Simulation summary

## Pt(111) (clean surface), ordered monolayer of the carboxylic acid C13H10O2 (R-COOH → RCOO* + ½ H2, R = biphenyl-4-yl), Γ = 3.75 molecules nm⁻², 1/cell
optB88-vdW on rev-vdW-DF2 geometries results
remark: this kind of calculation missed its lab check; such changes were mostly too negative; noisy by about 0.05 eV
coating-induced work function change: -1.94 eV

## W(110) (clean surface), ordered monolayer of the carboxylic acid C7H6O2 (R-COOH → RCOO* + ½ H2, R = phenyl), Γ = 4.04 molecules nm⁻², 2/cell
BEEF-vdW on rev-vdW-DF2 geometries results
remark: this kind of calculation missed its lab check; such changes were mostly too negative; a carboxylate has bent over, and binds through its carbon too; a ring has leant over, and binds through its carbons
coating-induced work function change: -1.45 eV

## bare wurtzite ZnO(10-10), ordered monolayer of the thiol C6H6S (R-SH → RS* + H*, R = phenyl, H* on a surface anion), 3.98 molecules per nm², 2 per cell
optB88-vdW on rev-vdW-DF2 geometries results
remark: this kind of calculation missed its lab check; such changes were mostly too negative
vacuum level shift ΔE_vac on coating, excluding band bending: -0.86 eV

## Al(111) (clean surface), ordered monolayer of the sulfonic acid C6H6O3S (R-SO3H → RSO3* + ½ H2, R = phenyl), Γ = 4.15 molecules nm⁻², 2/cell
r2SCAN+rVV10 on rev-vdW-DF2 geometries results
remark: this kind of calculation missed its lab check; such changes were mostly too negative; a thicker slab binds a little more weakly
coating-induced work function change: -1.85 eV

## rutile TiO2, clean (110) surface, ordered monolayer of the phosphonic acid C18H39O3P (R-PO(OH)2 → RPO3H* + H*, R = octadecyl, H* on a surface anion), Γ = 2.61 molecules nm⁻², 1/cell
rev-vdW-DF2 results
remark: this kind of calculation missed its lab check; sensitive to the slab's thickness; such changes were mostly too negative
vacuum level shift ΔE_vac on coating, excluding band bending: -1.19 eV

## pristine TiN(100), ordered monolayer of the sulfonic acid C8H18O3S (R-SO3H → RSO3* + ½ H2, R = octyl), Γ = 3.2 molecules nm⁻², 2/cell
optB88-vdW on rev-vdW-DF2 geometries results
remark: this kind of calculation missed its lab check; such changes were mostly too negative; noisy by about 0.05 eV
coating-induced work function change: 0.46 eV

## pristine AlN(10-10), ordered monolayer of the carboxylic acid C7H5F9O2 (R-COOH → RCOO* + H*, R = 1H,1H,2H,2H-perfluorohexyl, H* on a surface anion), Γ = 3.24 molecules nm⁻², 1/cell
rev-vdW-DF2 results
remark: this kind of calculation missed its lab check; such changes were mostly too negative
vacuum level shift ΔE_vac on coating, excluding band bending: -0.05 eV

## bare Ta(110), ordered monolayer of the carboxylic acid C12H25NO2 (R-COOH → RCOO* + ½ H2, R = 11-aminoundecyl), 5.21 molecules per nm², 2 per cell
r2SCAN+rVV10 on rev-vdW-DF2 geometries results
remark: this kind of calculation missed its lab check; such changes were mostly too negative; a carboxylate has bent over, and binds through its carbon too
coating-induced work function change: -1.72 eV

## hydroxylated monoclinic ZrO2(-111) surface carrying 4.5 bridging OH per nm², ordered monolayer of the aminosilane C8H21NSi (O-H* + R-SiMe2(NMe2) → O-SiMe2R* + HNMe2, R = butyl), Γ = 2.25 molecules nm⁻², 1/cell
r2SCAN+rVV10 on rev-vdW-DF2 geometries results
remark: this kind of calculation missed its lab check; such changes were mostly too negative; includes a rearrangement of the surface
vacuum level shift ΔE_vac on coating, excluding band bending: 0.17 eV

## Cu(100) (clean surface), ordered monolayer of the thiol C11H22S (R-SH → RS* + ½ H2, R = undec-10-enyl), Γ = 5.26 molecules nm⁻², 2/cell
r2SCAN+rVV10 on rev-vdW-DF2 geometries results
remark: this kind of calculation missed its lab check; without the metal adatoms that real thiolates bind; such changes were mostly too negative
coating-induced work function change: -1.46 eV

## unpassivated (0001) face of hexagonal La2O3, ordered monolayer of the thiol C18H38S (R-SH → RS* + H*, R = octadecyl, H* on a surface anion), Γ = 2.99 molecules nm⁻², 2/cell
BEEF-vdW on rev-vdW-DF2 geometries results
remark: this kind of calculation missed its lab check; such changes were mostly too negative; includes a rearrangement of the surface
vacuum level shift ΔE_vac on coating, excluding band bending: -0.17 eV

## Ir(111) (clean surface), ordered monolayer of the amine C18H39N (R-NH2 → RNH2*, R = octadecyl), Γ = 3.93 molecules nm⁻², 1/cell
BEEF-vdW on rev-vdW-DF2 geometries results
remark: this kind of calculation missed its lab check; such changes were mostly too negative
coating-induced work function change: -3.05 eV

## pristine GaN(10-10), ordered monolayer of the carboxylic acid C9H18O2 (R-COOH → RCOO* + H*, R = octyl, H* on a surface anion), Γ = 4.06 molecules nm⁻², 2/cell
r2SCAN+rVV10 on rev-vdW-DF2 geometries results
remark: this kind of calculation missed its lab check; such changes were mostly too negative
vacuum level shift ΔE_vac on coating, excluding band bending: -0.83 eV

## Rh(111) (clean surface), ordered monolayer of the alkyne C20H38 (R-C≡CH → RCC* + ½ H2, R = octadecyl), Γ = 4.02 molecules nm⁻², 1/cell
r2SCAN+rVV10 on rev-vdW-DF2 geometries results
remark: this kind of calculation missed its lab check; such changes were mostly too negative
coating-induced work function change: -1.45 eV

## rutile SnO2, clean (110) surface, ordered monolayer of the carboxylic acid C12H22O2 (R-COOH → RCOO* + H*, R = undec-10-enyl, H* on a surface anion), Γ = 4.66 molecules nm⁻², 2/cell
optB88-vdW on rev-vdW-DF2 geometries results
remark: this kind of calculation missed its lab check; sensitive to the slab's thickness; such changes were mostly too negative; not every molecule is bonded to the surface; protons moved, so the layer isn't quite the equation's product
vacuum level shift ΔE_vac on coating, excluding band bending: -1.78 eV

## rutile GeO2, clean (110) surface, ordered monolayer of the thiol C4H10S (R-SH → RS* + H*, R = butyl, H* on a surface anion), Γ = 3.74 molecules nm⁻², 2/cell
optB88-vdW on rev-vdW-DF2 geometries results
remark: this kind of calculation missed its lab check; sensitive to the slab's thickness; such changes were mostly too negative
vacuum level shift ΔE_vac on coating, excluding band bending: -1.89 eV

## bare Ag(111), ordered monolayer of the sulfonic acid C4H10O3S (R-SO3H → RSO3* + ½ H2, R = butyl), 3.97 molecules per nm², 2 per cell
rev-vdW-DF2 results
remark: this kind of calculation missed its lab check; such changes were mostly too negative
coating-induced work function change: -0.01 eV

## Re(0001) (clean surface), ordered monolayer of the amine C18H39N (R-NH2 → RNH2*, R = octadecyl), Γ = 4.36 molecules nm⁻², 2/cell
r2SCAN+rVV10 on rev-vdW-DF2 geometries results
remark: this kind of calculation missed its lab check; such changes were mostly too negative
coating-induced work function change: -3.03 eV